crystal; space group; method; energy of mixing from Li2CdGeO4 and Li2CdSiO4 in the C2221 structure [meV/atom]
Li4Cd2SiGeO8; C2; PBE+D3; 1.047